Simulation summary

Crystal & Space group & System & Method & Net moment [μB/atom] \\
\hline
tetragonal Rh-Co-Al compound Rh$_{4}$CoAl$_{5}$(101) slab & P4/mmm, no. 123 & 11.6 Å thick & r2SCAN+rVV10 & 0.08 \\